{"compound": "CaRuSn", "system": "(100) film, roughly 9 angstroms thick, using the ordered phase's crystallographic axes, outermost calcium atoms replaced by yttrium", "method": "HSE06", "calculated band gap [eV]": 0.00}
{"compound": "ScHfN2", "space_group": "P4/mmm, no. 123", "system": "(110) facet, 9.0 Å thin film", "method": "r2SCAN+D3(BJ)+SOC", "calculated band gap [eV]": 0.00}
{"compound": "HfTi6Sn4", "space_group": "R-3m, no. 166", "system": "(10-11) facet, 9.5 Å thin film", "method": "HSE06", "calculated band gap [eV]": 0.00}
{"compound": "AgIn5", "system": "(010) film, about 13 Å thick, with Cd for the outermost In", "method": "PBEsol", "work function [eV]": 4.13}
{"compound": "Cs4BeP2", "space_group": "R-3m, no. 166", "system": "neutral Cs monovacancy (VCs) (11-fold site), 28 atoms per supercell, pure elements as reference", "method": "PBEsol", "remark": "doubtful", "formation energy [eV]": 1.63}
{"compound": "h-TiAl2", "system": "Mn incorporated on the Ti sublattice (MnTi), 1 out of 12", "method": "MACE-MPA-0 (machine-learned potential)", "substitution energy [eV]": 1.01}
{"compound": "Ni3Cu2Al", "space_group": "P-3, no. 147", "system": "neutral H interstitial defect (H_i), 36-atom simulation cell", "method": "LDA", "density of states within about 0.4 eV of the Fermi level [states/eV per atom]": 0.815}
{"compound": "Ba3V4O13", "space_group": "C2/c, no. 15", "system": "Br incorporated on the O sublattice (Br_O) (site 1 of 7), 1 out of 26", "method": "MS-B86bl", "net spin moment of the cell [μB]": 1, "largest spin moment on one atom [μB]": 0.483}
{"compound": "HfAlC2", "space_group": "P4/mmm", "system": "(110) surface, 6.8 Å film", "method": "HISS", "work function [eV]": 4.80}
{"compound": "ScGeTaO6", "space_group": "P42nm", "system": "Hf substituting for Sc, 1 in 4", "method": "SevenNet-l3i5 (machine-learned potential)", "substitution energy [eV]": 0.27}
{"compound": "PtTe2", "space_group": "P-3m1", "system": "Hf substituting for Pt, 1 in 9", "method": "r2SCAN", "density of states within about 0.4 eV of the Fermi level [states/eV per atom]": 0.348}
{"compound": "TiHg", "system": "(101) film, roughly 14 angstroms thick", "method": "PBEsol", "remark": "doubtful", "density of states within about 0.2 eV of the Fermi level [states/eV per atom]": 1.127, "spin polarisation near the Fermi level [%]": 4.43, "largest spin moment on one atom [μB]": 0.946}
{"compound": "TiCoNiZn", "space_group": "F-43m, no. 216", "method": "HSEsol", "density of states within about 0.4 eV of the Fermi level [states/eV per atom]": 0.575}
{"compound": "ordered Cd0.5Hg0.5Te", "space_group": "P3m1, no. 156", "system": "(11-20) facet, 9.2 Å thin film", "method": "r2SCAN", "calculated smallest direct gap [eV]": 1.480}
{"compound": "K2MnI3Cl3", "space_group": "Fmm2, no. 42", "method": "HSE06", "density of states within about 0.4 eV of the Fermi level [states/eV per atom]": 0.125, "spin polarisation near the Fermi level [%]": 58.32, "largest spin moment on one atom [μB]": 3.650}
{"compound": "HfTi3C2N2", "space_group": "P4mm, no. 99", "system": "(110) facet, 6.5 Å thin film", "method": "r2SCAN+SOC", "work function [eV]": 3.26}